Simulation summary

Task: estimate the DFT (r2SCAN) result for Al4GeO8 [C2/m] (+2% uniaxial strain along [100]).
Answer: maximum distance from Al to its first-shell neighbors 2.034 angstrom and average transverse strain -0.483 %

Q: What does TASK give for ordered AlP0.8As0.2 [I-4]?
A: The orientationally averaged effective hole mass (harmonic average) is 0.369 mₑ.